Simulation summary

Crystal; Symmetry; Theory; Compression modulus [GPa]
La2RuGaSb; P4/mmm; DFT (PBEsol); 68